| formula | case | functional | remark | result |
|---|---|---|---|---|
| a regular In-O bond near the interface of amorphous Al2O3 on amorphous In3GaZn2O8 | 1.7 Å into the amorphous In3GaZn2O8 from interface 1, total charge 0, reaction: among the atoms of In-O + HF, a step that breaks In-O, Zn-O, O-Al and O-H and forms Ga-F, In-O, In-O and O-H | HISS | one path at one site in one model; a more direct path may be much lower; not checked against measurements | E$_{TS}$ relative to neutral site + HF(g) 1.03 eV |
| V_O near an interface of HfO$_2$/SiO$_2$/Si(001) | 0.7 Å into the amorphous SiO2 from interface 1, the upper (001) face of Si against SiO2, total charge 0, reaction: Si-Si + HF → Si-F + H-Si | hybrid DFT (HSE06) | one path at one site in one model; an end point may not be fully relaxed; not checked against measurements | E$_{TS}$ relative to neutral site + HF(g) 1.08 eV; final-state energy on the reaction path, measured from the unreacted neutral site and isolated HF -1.75 eV |
| non-defect Al-O bond near the interface of a-InGaZn$_4$O$_7$ covered by a-Al$_2$O$_3$ | 1.3 Å into the amorphous Al2O3 from interface 2, total charge 0, reaction: among the atoms of Al-O + HF, a step that breaks Ga-O, In-O, Zn-F, Zn-O, O-Al, O-H, Al-O and Al-O and forms In-O, Zn-O, O-Al, O-H, O-Al, Al-O, Al-F and Al-F | RPBE | one path at one site in one model; a more direct path may be much lower; more than one step, with one saddle converged; not checked against measurements | E$_{TS}$ relative to neutral site + HF(g) 2.42 eV |